a-InGaZnO4 cooled at a rate of 270 × 10¹² K/s, O atom (neighbours Ga at 1.82 Å (which has 3 O), Zn at 1.95 Å (4 O), In at 2.18 Å (6 O); 2.9 Å from the defect) at interstitial H (charge -1; as H on metal; nearest metals Ga at 1.6 Å, Ga at 2.3 Å, In at 2.5 Å, Ga at 3.0 Å and Ga at 3.2 Å) by HSE06 on r²SCAN geometries (remark: such values missed their lab check; a learned potential made the glass; usually not the lowest form at this charge) => quadrupole coupling C_Q of ¹⁷O 6.30 MHz, field-gradient asymmetry η 0.26